Q: What does r2SCAN + spin-orbit coupling give for AgO8P2Ta [C2/m, #12]?
A: The valence-band spin-splitting energy is 0.00 meV, the valence-band spin-splitting coefficient α is 0.00 eV Å, the conduction-band spin splitting is 0.00 meV and the spin-splitting coefficient α for conduction electrons is 0.00 eV Å.

Task: estimate the r2SCAN + spin-orbit coupling result for O3SeY3 [R-3, #148].
Answer: valence-band spin-splitting energy 0.00 meV, valence-band spin-splitting coefficient α 0.00 eV Å, conduction-band spin splitting 0.00 meV and spin-splitting coefficient α for conduction electrons 0.00 eV Å

Q: What does r2SCAN + spin-orbit coupling give for In2SiTe6 [C2/c, #15]?
A: The valence-band spin-splitting energy is 0.00 meV, the valence-band spin-splitting coefficient α is 0.00 eV Å, the conduction-band spin splitting is 0.00 meV and the spin-splitting coefficient α for conduction electrons is 0.00 eV Å.

Task: estimate the r2SCAN + spin-orbit coupling result for F2SSi [Pnna, #52].
Answer: valence-band spin-splitting energy 0.00 meV, valence-band spin-splitting coefficient α 0.00 eV Å, conduction-band spin splitting 0.00 meV and spin-splitting coefficient α for conduction electrons 0.00 eV Å